Computed values

crystal & symmetry & system & theory & result \\
\hline
Mo$_{3}$Pd$_{4}$ & #148 & start: r²SCAN & G0W0@r²SCAN & lifetime of electrons at 2 eV by G0W0 5.4 fs; inelastic mean free path of electrons at 2 eV by G0W0 1.0 nm; lifetime of holes at 2 eV by G0W0 4.8 fs; inelastic mean free path of holes at 2 eV by G0W0 0.7 nm; inelastic mean free path of electrons at 5 eV by G0W0 1.1 nm \\
CsBaVO4 & Pnma & - & DFT-r2SCAN & shear modulus 15 GPa; Young's modulus 42 GPa \\
Na$_{2}$BaCaBi$_{3}$ & #198 & - & DFT-PBEsol & net moment 0.0 μB/atom \\
Sc$_{2}$CuN & #129 & - & DFT-r2SCAN & shear modulus 79 GPa; Young's modulus 198 GPa \\